Calculated properties

Cd5 S1 Te4 in I-4m2, #119 by MACE-MPA-0 (machine-learned potential) -> average volume per atom 34.4 Å³/atom
RuIn3 in P42/mnm, (100) surface, 14.0 Å film by r²SCAN+rVV10 (remark: doubtful: it includes the strain energy of another functional's geometry) -> γ_surf 1.73 J m-2
PtPd4AgAu3 in Imm2 by PBEsol -> average volume per atom 15.6 Å³/atom
BaTlAs in P3m1, Cd substituting for Tl, 1 in 9 by HSE06 (remark: doubtful: a hybrid seldom loses a moment, so this one has probably kept a false state from its start) -> calculated maximum bandgap in the neighbourhood of the Fermi energy 0.318 eV, calculated HOMO-LUMO gap 0.000 eV, total magnetization of the cell 0.000 Bohr magnetons, maximum local spin moment 0.000 Bohr magnetons
radium cadmium antimonide (RaCd₂Sb₂) in P-3m1, #164, Au on the Cd site, 1 in 12 by r2SCAN -> lattice parameter along the a axis 4.827 Å, lattice parameter c 8.417 Å, mean dopant–neighbour distance over the 4 closest atoms 2.973 Å, relative variation of the volume per atom -0.278 %
intermetallic HfPtPd₂ in Cmcm, #63, (001) facet, 9.2 Å film by LDA -> work function 5.13 eV
Ta7Ir in Pm-3, neutral Ta vacancy (14-fold site), 32-atom cell, Ta-rich by PBEsol -> defect formation enthalpy ΔHf 3.44 eV
intermetallic TiGaAl in I4₁/amd, #141, neutral Ti antisite on the Ga site, 24-atom cell, from the pure elements by r2SCAN -> defect formation enthalpy ΔHf 0.41 eV
intermetallic ScTi₄Ir₅ in P4/mmm, #123, (110) facet, 8.3 Å film by r²SCAN+SOC (remark: doubtful) -> near-Fermi-level density of states (DOS, window half-width ≈ 0.2 eV) 0.646 states/eV per atom
manganese silicide (Mn₅Si) in P-62m, #189 by PBEsol -> E_f -0.23 eV/atom
niobium oxide (Nb₄O₅) in P4₂/nmc, #137, (001) facet, 9.6 Å film by r2SCAN -> γ_surf 2.15 J m-2
LiPtIn2 in Fm-3m, neutral In vacancy, 32-atom cell, from the pure elements by r2SCAN (remark: doubtful) -> defect formation enthalpy ΔHf 0.23 eV
barium cobalt fluoride (BaCoF₆) in R-3m, #166 by PBEsol (remark: doubtful) -> stiffness matrix element C44 17.72 GPa, νH 0.319, polycrystalline P-wave velocity 4.269 km s⁻¹, polycrystalline shear wave velocity 2.199 km s⁻¹, Debye temperature (elastic) 309.3 K
palladium zirconium arsenide (PdZrAs₂) in P4/nmm, #129, (100) facet, 7.7 Å film by PET-OMat-S (machine-learned potential) -> γ_surf 1.09 J m-2
KNaCd2Sb2 in P-3m1, Cs substituting for K, 1 in 4 by HSE06 -> substitution energy E_sub -0.03 eV
double perovskite MgLa₂GeO₆, Re on the Ge site, 1 in 4 by r²SCAN+rVV10 (remark: doubtful: differences from other cells or methods may come from unequal k-meshes, smearings or other settings) -> maximum local spin moment 1.603 Bohr magnetons
beta-magnesium molybdate, Ni on the Mo site (site 2 of 2), 1 in 4 by HSE06 -> lattice parameter along the a axis 9.929 Å, lattice parameter b 9.589 Å, lattice parameter c 7.035 Å, mean dopant–neighbour distance over the 4 closest atoms 1.744 Å, relative variation of the volume per atom -0.818 %
Lu2Si2O7 in C2/m, Ag substituting for Lu, 1 in 6 by Hartree-Fock -> calculated HOMO-LUMO gap 11.62 eV
intermetallic Sc₆Ru₅Fe in C2/m, #12, Pd on the Ru site (site 1 of 3), 1 in 10 by HSE12s -> near-Fermi-level density of states (DOS, window half-width ≈ 0.4 eV) 0.423 states/eV per atom, spin polarization near EF -10.64 %, total magnetization of the cell 5.51 Bohr magnetons, maximum local spin moment 3.449 Bohr magnetons
ZnMoN2 in P63mc by r2SCAN -> average volume per atom 10.5 Å³/atom
Sc2HfZr5N8 in I4/mmm by PET-OMat-S (machine-learned potential) -> polycrystalline shear wave velocity 4.533 km s⁻¹, Debye temperature (elastic) 654.8 K
Sc5Bi4Se in I4/mmm, (001) surface, 14.6 Å film by r²SCAN+SOC -> calculated VBM–CBM gap 0.00 eV
Ni2AuGa in P4/mmm, Pb substituting for Ga, 1 in 8 by r²SCAN+SOC (remark: doubtful: the average over energy may be far from the value at the Fermi level itself, and can even change the other way) -> near-Fermi-level density of states (DOS, window half-width ≈ 0.4 eV) 0.459 states/eV per atom
hafnium tantalum tungsten carbide (Hf₃Ta₃W₂C₈) in P2/m, #10 by PBEsol -> near-Fermi-level density of states (DOS, window half-width ≈ 0.4 eV) 0.298 states/eV per atom, mixing enthalpy with respect to R-3m Ta₃WC₄ and R-3m Hf₃WC₄ -9.884 meV/atom
ruthenium cobalt silicide (Ru₃Co₅Si₈) in R3, #146, neutral Ru antisite on the Co site (next to 7 Si), 32-atom cell, from the pure elements by r2SCAN -> defect formation enthalpy ΔHf -0.40 eV
rubidium platinum telluride (Rb₂PtTe₂) in C2/m, #12, Li on the Pt site, 1 in 7 by PBEsol (remark: doubtful) -> total magnetization of the cell 0.367 Bohr magnetons, maximum local spin moment 0.047 Bohr magnetons
Mo1 S1 Se3 W1 in Pmm2, #25, P on the S site, 1 in 8 by mBEEF (remark: doubtful) -> total magnetization of the cell 0.258 Bohr magnetons, maximum local spin moment 0.039 Bohr magnetons
intermetallic Hf₂Ni in I4/mcm, #140, (100) facet, 9.5 Å film by r2SCAN -> work function 3.17 eV
As4 Ga5 N1 in Imm2, #44, (100) facet, 3.8 Å film by r²SCAN+SOC (remark: doubtful: it includes the strain energy of another functional's geometry) -> γ_surf 0.48 J m-2
potassium sodium gallium hydride (KNa₂GaH₆) in Fm-3m, #225 by SG4 -> average volume per atom 14.2 Å³/atom
B1 Co6 Ge2 in P-62m, #189, neutral Co antisite on the Ge site, 27-atom cell, from the pure elements by r2SCAN -> defect formation enthalpy ΔHf 0.12 eV
intermetallic Fe₂Ir in C2/m, #12, (110) facet, 5.3 Å film by PBEsol -> γ_surf 3.20 J m-2